WSSe (space group R3m, No. 160), two-dimensional structure, 5-layer / PBE+D3(BJ) (remark: doubtful) / work function 5.57 eV
CSi₃ (space group P3m1, No. 156), (11-20) surface, d_slab = 5.0 Å / PBEsol / work function 5.18 eV